Calculated properties

Task: estimate the DFT-r2SCAN result for tetragonal YNiPdSi2 (space group No. 119).
Answer: interband ε2 (3 eV) 10 and interband ε2 (5 eV) 7.8